antiperovskite La3AlN (space group Pm-3m) | r2SCAN+rVV10 | average Bader volume of La: 25.2 Å^3 | average Bader volume of Al: 41.1 Å^3 | average Bader volume of N: 14.6 Å^3
tetragonal PtIr2La4 (space group I-42d) | r2SCAN meta-GGA | average Bader volume of La: 22.5 Å^3 | average Bader volume of Ir: 31.8 Å^3 | average Bader volume of Pt: 31.6 Å^3
rhombohedral ordered LiHg0.5Zn0.5F3 (space group R3) | r2SCAN meta-GGA | average Bader volume of Li: 2.9 Å^3 | average Bader volume of Hg: 17.4 Å^3 | average Bader volume of Zn: 9.0 Å^3 | average Bader volume of F: 13.1 Å^3
Cs4Pb3PuBr12 (space group C2/m) | r2SCAN+U | average Bader volume of Cs: 44.1 Å^3 | average Bader volume of Pb: 25.1 Å^3 | average Bader volume of Pu: 24.4 Å^3 | average Bader volume of Br: 44.8 Å^3
orthorhombic RhPbCsF6 (space group Imma) | r2SCAN meta-GGA | average Bader volume of Cs: 36.6 Å^3 | average Bader volume of Pb: 21.4 Å^3 | average Bader volume of Rh: 12.3 Å^3 | average Bader volume of F: 15.3 Å^3
Ni3Zn2Al (space group P-3m1) | r2SCAN meta-GGA | average Bader volume of Ni: 13.8 Å^3 | average Bader volume of Zn: 11.2 Å^3 | average Bader volume of Al: 6.1 Å^3
triclinic C24H27NO6 (space group P1) | r2SCAN+rVV10 | average Bader volume of C: 9.5 Å^3 | average Bader volume of H: 6.0 Å^3 | average Bader volume of O: 16.9 Å^3 | average Bader volume of N: 13.2 Å^3
orthorhombic In2Mg5 (space group Ibam) | r2SCAN meta-GGA | average Bader volume of Mg: 9.2 Å^3 | average Bader volume of In: 57.0 Å^3
SrMgAlSn2 (space group I-4m2) | r2SCAN meta-GGA | average Bader volume of Sr: 21.6 Å^3 | average Bader volume of Mg: 7.2 Å^3 | average Bader volume of Al: 20.6 Å^3 | average Bader volume of Sn: 43.0 Å^3
tetragonal PdNi9Cr2 (space group P4/mmm) | r2SCAN meta-GGA | average Bader volume of Cr: 9.8 Å^3 | average Bader volume of Ni: 11.3 Å^3 | average Bader volume of Pd: 14.5 Å^3
monoclinic AlEuBa2O5 (space group P21) | r2SCAN meta-GGA | average Bader volume of Ba: 24.1 Å^3 | average Bader volume of Eu: 14.8 Å^3 | average Bader volume of Al: 3.6 Å^3 | average Bader volume of O: 16.1 Å^3
half-Heusler BiPdSc | r2SCAN meta-GGA | average Bader volume of Sc: 12.3 Å^3 | average Bader volume of Pd: 23.9 Å^3 | average Bader volume of Bi: 31.5 Å^3
hexagonal Cr2Ti3Ge3 (space group P63/mcm) | r2SCAN meta-GGA | average Bader volume of Ti: 12.2 Å^3 | average Bader volume of Cr: 11.6 Å^3 | average Bader volume of Ge: 20.3 Å^3
monoclinic C12H15FN2O4 (space group C2) | r2SCAN+rVV10 | average Bader volume of C: 7.9 Å^3 | average Bader volume of H: 5.1 Å^3 | average Bader volume of O: 16.4 Å^3 | average Bader volume of N: 12.6 Å^3 | average Bader volume of F: 15.1 Å^3
triclinic RbSbO5H4 (space group P-1) | r2SCAN meta-GGA | average Bader volume of Rb: 26.1 Å^3 | average Bader volume of Sb: 9.0 Å^3 | average Bader volume of O: 16.7 Å^3 | average Bader volume of H: 1.9 Å^3
orthorhombic RhMn3P2 (space group Pmc21) | r2SCAN meta-GGA | average Bader volume of Mn: 10.8 Å^3 | average Bader volume of Rh: 15.8 Å^3 | average Bader volume of P: 16.1 Å^3
cubic double perovskite TaGaSr2O6 | r2SCAN meta-GGA | average Bader volume of Sr: 15.8 Å^3 | average Bader volume of Ga: 6.7 Å^3 | average Bader volume of Ta: 8.6 Å^3 | average Bader volume of O: 12.7 Å^3
CsV2P5O16 (space group Pc) | r2SCAN+U | average Bader volume of Cs: 37.7 Å^3 | average Bader volume of V: 8.0 Å^3 | average Bader volume of P: 2.8 Å^3 | average Bader volume of O: 16.1 Å^3
C30H30N4O8 (space group P-1) | r2SCAN+rVV10 | average Bader volume of C: 8.9 Å^3 | average Bader volume of H: 5.8 Å^3 | average Bader volume of O: 16.8 Å^3 | average Bader volume of N: 12.8 Å^3
C16H14FeN5O3S (space group P-1) | r2SCAN+rVV10 | average Bader volume of Fe: 11.5 Å^3 | average Bader volume of C: 10.4 Å^3 | average Bader volume of O: 17.7 Å^3 | average Bader volume of N: 14.0 Å^3 | average Bader volume of H: 5.9 Å^3 | average Bader volume of S: 28.8 Å^3
tetragonal GaAu5Mg2 (space group I4/mmm) | r2SCAN meta-GGA | average Bader volume of Mg: 5.6 Å^3 | average Bader volume of Au: 22.2 Å^3 | average Bader volume of Ga: 15.6 Å^3
TlAgHgS2 (space group C2/m) | r2SCAN+rVV10 | average Bader volume of Tl: 28.1 Å^3 | average Bader volume of Ag: 20.9 Å^3 | average Bader volume of Hg: 24.6 Å^3 | average Bader volume of S: 24.6 Å^3
orthorhombic Ga2AgLa (space group Pnma) | r2SCAN meta-GGA | average Bader volume of La: 22.4 Å^3 | average Bader volume of Ag: 22.3 Å^3 | average Bader volume of Ga: 19.9 Å^3
monoclinic WSr3N4 (space group C2/c) | r2SCAN meta-GGA | average Bader volume of Sr: 19.0 Å^3 | average Bader volume of W: 12.7 Å^3 | average Bader volume of N: 20.4 Å^3
orthorhombic V2Si (space group Pnma) | r2SCAN meta-GGA | average Bader volume of V: 11.1 Å^3 | average Bader volume of Si: 17.7 Å^3
B2 AlPd (space group Pm-3m) | r2SCAN meta-GGA | average Bader volume of Pd: 21.8 Å^3 | average Bader volume of Al: 6.7 Å^3
monoclinic Zn3Cu2Sr2 (space group C2/m) | r2SCAN meta-GGA | average Bader volume of Sr: 21.1 Å^3 | average Bader volume of Cu: 20.1 Å^3 | average Bader volume of Zn: 21.5 Å^3
hexagonal Co12Hf2P7 (space group P-6) | r2SCAN meta-GGA | average Bader volume of Hf: 12.3 Å^3 | average Bader volume of Co: 10.0 Å^3 | average Bader volume of P: 13.3 Å^3
PdPtCu2 (space group P4/mmm) | r2SCAN meta-GGA | average Bader volume of Pd: 15.4 Å^3 | average Bader volume of Pt: 17.1 Å^3 | average Bader volume of Cu: 10.3 Å^3
tetragonal MgYLa2C (space group P4/mmm) | r2SCAN meta-GGA | average Bader volume of La: 28.9 Å^3 | average Bader volume of Y: 22.4 Å^3 | average Bader volume of Mg: 41.0 Å^3 | average Bader volume of C: 20.3 Å^3
tetragonal PtNi3La2Ge4 (space group P-4m2) | r2SCAN meta-GGA | average Bader volume of La: 20.4 Å^3 | average Bader volume of Ni: 14.5 Å^3 | average Bader volume of Pt: 22.1 Å^3 | average Bader volume of Ge: 17.4 Å^3
monoclinic Ga2Sr3As4 (space group C2/c) | r2SCAN+rVV10 | average Bader volume of Sr: 20.2 Å^3 | average Bader volume of Ga: 16.8 Å^3 | average Bader volume of As: 36.4 Å^3